Computed values

a free-standing (-101) film of 8 cation layers cut from monoclinic (P21/c) ZrO2, with 5 H2O taken up on each face per 35 Å² cell by r2SCAN on r2SCAN+rVV10 geometries (remark: not checked against measurements; some molecules are loosely bound and turn easily; sensitive to the arrangement of H) -> magnitude of the vacuum-level offset between the two faces 0.00 eV
freestanding nanosheet of polar Pmn2_1-phase HfO₂ with (110) faces and 5 cation layers, indexed with a = 3.4 Å, b = 5.1 Å, c = 3.8 Å, coverage of 4 H₂O per 47 Å² on each surface by r2SCAN on r2SCAN+rVV10 geometries (remark: not checked against measurements; sensitive to the arrangement of H) -> magnitude of the vacuum-level offset between the two faces 0.01 eV